Calculated properties

- germanium(II) sulfide, two-dimensional (2D) nanosheet: HSE03 E$_{vac}$ − E$_{CBM}$ 3.18 eV
- BiSbTe$_{3}$ [P2/m, No. 10], two-dimensional (2D) nanosheet, 2 layers: r2SCAN+D3(BJ) E$_{vac}$ − E$_{CBM}$ 4.26 eV